r²SCAN run on amorphous In-Ga-Zn-O (In:Ga:Zn = 5:1:6), Zn atom (bonded to 4 O; 3.62 Å from the defect) at interstitial H (charge +1; as a hydroxyl; nearest metals Zn at 2.5 Å, Zn at 2.6 Å, In at 2.6 Å, In at 2.6 Å and In at 2.8 Å) (remark: not checked against measurements; a learned potential made the glass; without the cell's charged background, about 0.2 eV higher per unit of positive charge; with the core hole its sign may differ) finished: initial-state ΔBE(Zn 1s) vs. the Zn mean in the defect-free film = -0.11 eV, Zn 1s binding energy shift in the initial-state approximation, relative to the same atom without the defect = 0.00 eV
r²SCAN run on amorphous In-Ga-Zn-O (In:Ga:Zn = 1:1:2), Zn atom (bonded to 4 O; 2.31 Å from the defect) at an O vacancy holding two H (charge +2; as one H on metal and a hydroxyl; the missing O was bonded to 3 In and 1 Zn; nearest metals Zn at 1.9 Å, In at 2.0 Å, In at 2.3 Å, In at 2.9 Å and Zn at 3.7 Å) (remark: not checked against measurements; a learned potential made the glass; without the cell's charged background, about 0.2 eV higher per unit of positive charge; with the core hole its sign may differ) finished: initial-state ΔBE(Zn 1s) vs. the Zn mean in the defect-free film = 0.15 eV, Zn 1s binding energy shift in the initial-state approximation, relative to the same atom without the defect = 0.03 eV
r²SCAN run on amorphous In-Ga-Zn-O (In:Ga:Zn = 3:1:2), Zn atom (bonded to 4 O; 2.07 Å from the defect) at an O vacancy (charge 0; the missing O was bonded to 1 In, 2 Ga and 1 Zn; nearest metals In at 1.7 Å, Ga at 2.0 Å, Zn at 2.1 Å, Ga at 2.2 Å and In at 3.7 Å) (remark: not checked against measurements; a learned potential made the glass; it may ionize in a larger cell; with the core hole its sign may differ) finished: initial-state ΔBE(Zn 1s) vs. the Zn mean in the defect-free film = 0.72 eV, Zn 1s binding energy shift in the initial-state approximation, relative to the same atom without the defect = 0.82 eV
r²SCAN run on amorphous In-Ga-Zn-O (In:Ga:Zn = 1:1:4), Zn atom (bonded to 4 O; 3.68 Å from the defect) at interstitial H (charge -1; as H on metal; nearest metals Zn at 1.7 Å, Zn at 1.7 Å, In at 2.8 Å, Ga at 3.0 Å and Zn at 3.4 Å) (remark: not checked against measurements; a learned potential made the glass; usually not the lowest form at this charge; without the cell's charged background, about 0.2 eV higher per unit of positive charge; with the core hole its sign may differ) finished: initial-state ΔBE(Zn 1s) vs. the Zn mean in the defect-free film = 0.19 eV, Zn 1s binding energy shift in the initial-state approximation, relative to the same atom without the defect = 0.03 eV